Computed values

formula & system & theory & remark & result \\
\hline
single gas-phase pair of neutral Be and Ca atoms & lowest state found, V(r)/(Z_1Z_2e²/4πε_0r) & scalar-relativistic r²SCAN & not checked against measurements & φ(r = 0.07 Å) 0.624; φ(r = 0.1 Å) 0.529; φ(r = 0.125 Å) 0.467; φ(r = 0.15 Å) 0.416; φ(r = 0.2 Å) 0.338; φ(r = 0.25 Å) 0.275 \\
isolated neutral Au–Au atom pair & lowest state found, V(r)/(Z_1Z_2e²/4πε_0r) & scalar-relativistic r²SCAN & not checked against measurements & φ(r = 1 Å) 0.00401; φ(r = 1.1 Å) 0.00282; φ(r = 1.2 Å) 0.00199; φ(r = 1.3 Å) 0.00140; φ(r = 1.4 Å) 0.000960; φ(r = 1.5 Å) 0.000650 \\
an isolated pair of neutral As and Ta atoms & lowest electronic state found, the interaction energy over the bare nuclei's repulsion & scalar-relativistic r²SCAN & not checked against measurements & φ(r = 0.35 Å) 0.0839; φ(r = 0.4 Å) 0.0650; φ(r = 0.45 Å) 0.0513; φ(r = 0.5 Å) 0.0410; φ(r = 0.6 Å) 0.0260; φ(r = 0.7 Å) 0.0166 \\
single gas-phase pair of neutral Na and Co atoms & lowest state found, V(r)/(Z_1Z_2e²/4πε_0r) & scalar-relativistic r²SCAN & not checked against measurements & φ(r = 0.45 Å) 0.0842; φ(r = 0.5 Å) 0.0679; φ(r = 0.6 Å) 0.0461; φ(r = 0.7 Å) 0.0327 \\
an isolated pair of neutral N and O atoms & lowest electronic state found, the interaction energy over the bare nuclei's repulsion & scalar-relativistic r²SCAN & not checked against measurements & φ(r = 0.05 Å) 0.718; φ(r = 0.07 Å) 0.643; φ(r = 0.1 Å) 0.550; φ(r = 0.125 Å) 0.484; φ(r = 0.15 Å) 0.426; φ(r = 0.2 Å) 0.333 \\
an isolated pair of neutral Nb and Re atoms & lowest electronic state found, the interaction energy over the bare nuclei's repulsion & scalar-relativistic r²SCAN & not checked against measurements; lacks spin-orbit coupling, which matters here & φ(r = 1.1 Å) 0.00321; φ(r = 1.2 Å) 0.00205; φ(r = 1.3 Å) 0.00126; φ(r = 1.4 Å) 0.000715; φ(r = 1.5 Å) 0.000348; φ(r = 1.6 Å) 0.000109 \\
an isolated pair of neutral Pd and Te atoms & lowest electronic state found, the interaction energy over the bare nuclei's repulsion & scalar-relativistic r²SCAN & not checked against measurements & φ(r = 0.8 Å) 0.0154; φ(r = 0.9 Å) 0.0109; φ(r = 1 Å) 0.00779; φ(r = 1.1 Å) 0.00552; φ(r = 1.2 Å) 0.00384; φ(r = 1.3 Å) 0.00263 \\
an isolated pair of neutral V and Rb atoms & lowest electronic state found, the interaction energy over the bare nuclei's repulsion & scalar-relativistic r²SCAN & not checked against measurements; r2SCAN's free V atom has a configuration that isn't the lowest in CCSD(T) & φ(r = 0.9 Å) 0.0145; φ(r = 1 Å) 0.0104; φ(r = 1.1 Å) 0.00749; φ(r = 1.2 Å) 0.00539; φ(r = 1.3 Å) 0.00391; φ(r = 1.4 Å) 0.00283 \\